Calculated properties

Compound, Theory, Remark, Penetration barrier through the sheet from the most stable site [eV]
single Sc atom on free-standing monolayer 1H-MoTe2 with one Te of the top layer substituted by O, rev-vdW-DF2 on r2SCAN+rVV10 geometries, "not checked against measurements; the highest hop lies on one face, not in the crossing; at its deepest site the atom has taken the place of one Mo, which it pushed off", 3.10
individual Y atom on a free-standing 1H-MoTe2 membrane with a single-atom Mo vacancy, RPBE on r2SCAN+rVV10 geometries, not checked against measurements; leaving the opening costs more, 4.45